First-principles data

Crystal	Symmetry	System	Theory	Calculated smallest direct gap [eV]
Pb4SbBr5	#12	-	DD-RSH-CAM+SOC	0.963
Mg2AuInS4	I-42m	+1% biaxial strain in the (001) plane	DFT-LDA	1.174